crystal  space group  system  theory  remark  result
hexagonal PtAu15  P-6m2  neutral V_Au (site 4 of 5), 32-site supercell, μ_Au at the Au-rich limit  PET-OMAD-S (machine-learned potential)  -  formation enthalpy 0.60 eV
MgZrRhIn  F-43m  -  MS-B86bl  -  hole eff. mass (directional harmonic avg.) 0.756 m_e
tetragonal RuIr4Co3 (110) surface  P4/mmm  film thickness 5.6 Å  N12  -  net magnetization 0.60 μB per atom
tetragonal SrCoRuGe2  I-4m2  -  PBEsol  -  DOS within ~0.4 eV of EF 0.546 states/eV per atom
Ga4SiGeSe2  I-4  -  HSE06  -  hole eff. mass (directional harmonic avg.) 0.184 m_e; formation energy referenced to the I-42d phases of Ga2GeSe and Ga2SiSe 0.328 meV per atom
YTi2Ir2  -  film, in (100) orientation,, film thickness ~8 Å, plane indexed on the ordered lattice, Co replacing the outermost Ir atoms  HSE06  -  computed band-gap energy 0.00 eV
stannite Cu2HgSnSe4  I-42m  Mn substituting for Cu, 1 in 8  PBEsol  doubtful: the moment doesn't fit the electron count, so bands are partly filled on this k-mesh  total magnetization of the cell 4.37 μB; largest on-site spin moment 4.017 μB
tetragonal Sr2CaInN  P4/mmm  Hf_Sr, 1/12 substitution  TM  doubtful: it includes the strain energy of another functional's geometry  substitution energy -1.21 eV
orthorhombic Sc6Ru5Ag  Immm  -  r2SCAN  -  DOS within ~0.4 eV of EF 0.557 states/eV per atom
orthorhombic La6Pd9Au3Si2Sb10  C222  short dopant–dopant distance  r2SCAN  -  lattice parameter along the a axis 6.612 Å; b 19.63 Å; lattice parameter c 10.44 Å; minimum Si–Si separation 3.306 Å
TiCoGe  Pnma  (100) surface, 6.1 Å film  HSE06  doubtful: it includes the strain energy of another functional's geometry  surface energy 2.27 J/m²
orthorhombic BaRhIn2 (001) surface  Cmcm  film thickness 8.0 Å  rMS-RPBEl  -  electron work function 3.38 eV